Computed values

| formula | space group | theory | G-modulus [GPa] | modulus of elasticity [GPa] |
|---|---|---|---|---|
| Ru3Al2Ge | P-3m1, no. 164 | r2SCAN | 121 | 309 |
| Mg8Zn3GeTe12 | P1, no. 1 | r2SCAN+rVV10 | 10 | 29 |
| CaS2O7 | P21/c | r2SCAN | 11 | 22 |
| CuTi5Nb18O36 | P1 | r2SCAN+U | 58 | 155 |